Computed values

At the HISS level, a nanosheet of CaO$_4$Cl$_2$ in Ccce (2 ML) shows an electron affinity (EA) of 0.64 eV.
According to HISS+SOC, the (11-20) surface of RbLi2SbBr6 in R-3 (10.3 Å film) has an electron affinity (EA) of 3.59 eV.
According to optPBE-vdW, the (001) surface plane of Sc$_4$GaN$_5$ (scandium gallium nitride) in Immm (7.8 Å thick layer) has an electron affinity (EA) of 3.09 eV.
According to DFT (PBEsol), the (100) surface plane of Cs$_2$Te$_3$ (cesium telluride) in Immm (4.4 Å thick layer) has an electron affinity (EA) of 2.59 eV.
According to HSE06 hybrid DFT, the (100) surface plane of ZnNaAsO$_4$ in I$\bar{4}$ (12.8 Å thick layer) has an electron affinity (EA) of 3.72 eV.
At the DFT (PBEsol) level, the (100) surface of BaLaNO in Pca21 (11.1 Å film) shows an electron affinity (EA) of 1.27 eV.
According to optB88-vdW, the (11$\bar{2}$0) surface plane of Cs$_4$ZnAs$_2$ (cesium zinc arsenide) in R$\bar{3}$m (9.2 Å thick layer) has an electron affinity (EA) of 1.64 eV.
According to HISS, the (100) surface plane of Tl$_2$ZnF$_4$ (thallium zinc fluoride) in I4/mmm (4.1 Å thick layer) has an electron affinity (EA) of 1.85 eV.
According to HISS, the (11$\bar{2}$0) surface plane of CsRbZn$_2$P$_2$ (cesium rubidium zinc phosphide) in P$\bar{3}$m1 (4.1 Å thick layer) has an electron affinity (EA) of 1.20 eV.
According to HSE06 hybrid DFT, the (110) surface plane of RbScO$_2$ (rubidium scandium oxide) in I$\bar{4}$2d (4.2 Å thick layer) has an electron affinity (EA) of 1.38 eV.
At the DFT (PBEsol) level, the (010) surface plane of ScNbO$_4$ (scandium niobium oxide) in C2/c (5.2 Å thick layer) (remark: doubtful: the cells may differ in a second way, such as a distortion that only some of them made, so their differences needn't come from the stated change) shows an electron affinity (EA) of 3.01 eV.
According to HSE06 hybrid DFT, the (100) surface of InGa3AlP5 in Imm2 (7.8 Å film) has an electron affinity (EA) of 4.00 eV.